r2SCAN+D3(BJ) run on CdZn3Pb2O6 [No. 5] (remark: doubtful: it includes the strain energy of another functional's geometry) finished: formation energy = -1.3 eV/atom
r2SCAN run on Pb3Si5 [No. 8] finished: highest zone-centre vibration of the computed cell = 473.8 cm⁻¹
r2SCAN run on CuV2ZrN [No. 123] finished: lowest optical phonon at the zone centre (negative if imaginary) = 93.98 cm⁻¹
HISS run on Zn3Cd2SSe4 [No. 160] finished: volume = 24 Å³/atom